Computed values

fluorine-passivated wurtzite ZnO(10-10) with 11.9 fluorine atoms per nm², top Zn atom (originally bonded to 4 F and 1 O) carrying 2 Me2amd (the surface has 2 F fewer; Me2amd = N,N'-dimethylacetamidinate), 1.34 nm² cell by r2SCAN+rVV10 (remark: the surface is metastable, as it has a lower form) -> Bader charge of the Zn atom 1.28 e, total Bader charge of the ligands -0.92 e, outward displacement of the Zn atom 1.65 Å, length of the Zn atom's shortest bond to the surface 1.97 Å, number of the Zn atom's remaining bonds to the surface 2